Calculated properties

Within r2SCAN, an asymmetric 45-degree grain boundary with boundary planes (-2 0 1) and (-9 1 2) in theta-phase CuAl<sub>2</sub> is found to have an excess volume per area of 0.02 Å.